Computed values

With DFT-PBEsol, we obtain for Ag$_{2}$Cd$_{4}$ClS$_{7}$Tl$_{2}$ (Cm) (far configuration) (remark: doubtful) an E$_{int}$ of the pair (< 0 for attraction) of -0.166 eV.